Calculated properties

Ba-Au compound BaAu₂ (#191) by r²SCAN+rVV10 → density 10.66 g/cm³, energy above competing phases -62 meV/atom, cohesive energy 4.06 eV/atom, states at Fermi level 0.29 per eV per atom
Ca-In-Sn compound CaIn₄Sn₃ (#123) by DFT-PBE → energy of formation -0.1 eV/atom
Sc3C2Cl (P-3m1) by rev-vdW-DF2 → energy of formation -1.1 eV/atom
AlGeP (Imm2) by hybrid DFT (HSE06) → theoretical least direct gap 1.81 eV, density 3.37 g/cm³, energy above competing phases 121 meV/atom
Mg2Zn2Mo5N9 (R3m) by DFT-PBEsol → mean linear thermal expansion at 300 K in the full quasi-harmonic approximation by PBEsol 5.9 10⁻⁶/K, share of the other modes' expansion at 300 K that stiffening modes cancel, by PBEsol 0.0 %
ordered SnSe₀.₅S₀.₅ (#31) by DFT (r2SCAN) → mean electron mass 0.22 m_e
Hg2RhSeF5 (Cm) by r²SCAN+D4 → theoretical band gap 1.3 eV
SeO₂ (#40) by DFT (r2SCAN) (remark: without LO-TO splitting) → top optical phonon 931 cm-1
calcium lutetium ruthenium hydride CaLuRuH₆ (#216) by DFT (r2SCAN) → net moment 0.0 μB/atom
lithium lead oxide Li₂PbO₃ (#15) by DD-r²SCANH with spin-orbit coupling → theoretical band gap 2.9 eV
rubidium telluride Rb₂Te₅ (#63) by r²SCAN+rVV10 → net moment 0.0 μB/atom
Rb-Mg-Bi compound RbMgBi (#129) by r²SCAN+rVV10 → energy of formation -0.6 eV/atom
potassium palladium phosphide K₂PdP₂ (#63) by DFT (r2SCAN) → density 3.10 g/cm³, energy above competing phases -67 meV/atom, cohesive energy 3.15 eV/atom; vs measured: density 3.142 g/cm³ (K2PdAs2 type, X-ray)
ordered Sn₀.₇₅Ge₀.₂₅Te₀.₂₅S₀.₇₅ (#31) by an independent-particle absorption spectrum (r²SCAN, shifted to HSE06's gap) → electronic permittivity by independent particles 12.07, long-wave birefringence by independent particles 0.221, long-wave refractive index by independent particles 3.47, spread of the onset of absorption between polarisations 0.37 eV, theoretical height of the onset of absorption above the band gap 0.33 eV
barium palladium arsenide BaPdAs₂ (#63) by r²SCAN+rVV10 → volume 23 Å³/atom
titanium nickel phosphide TiNiP₈ (#163), wavelength: 633, thickness: 10 by DFT-PBEsol → yellowness b* 5, chroma C* 5, share of sunlight that a flat surface absorbs 41 %, transmittance of daylight through a film 10 nm thick 20 %, width of the hyperbolic range of photon energy 0.00 eV, contrast of the reflectance between polarisations at 633 nm 4 points